P63mc AlN(10-10) on P-421m BaS3(001) by r²SCAN+rVV10 => W<sub>sep</sub> 0.917 J/m², shortest interatomic distance across the interface 1.79 Å, interface dipole Δ -0.727 eV
monolayer HfSe2 on Pt3Sn(111) by r²SCAN+rVV10 with HSE06 band edges (remark: this method failed a lab check: a barrier's change between two contacts, against spectra) => n-type Schottky barrier height 0.307 eV, p-type Schottky barrier height 0.829 eV
NiSi(011) grown on Nb<sub>5</sub>B<sub>6</sub>(010) by r²SCAN+rVV10 => W<sub>sep</sub> 4.54 J/m², shortest interatomic distance across the interface 2.21 Å, ΔΦ (NiSi relative to Nb<sub>5</sub>B<sub>6</sub>) 0.800 eV
Sb/Ga<sub>2</sub>AsSb(110) stack by r²SCAN with HSE06 band edges (remark: this method failed a lab check: a barrier's change between two contacts on one III–V crystal; this method failed a lab check: a barrier's change between two nitrides or other such compounds on Si or Ge) => n-type Schottky barrier height 0.175 eV, p-type Schottky barrier height 0.236 eV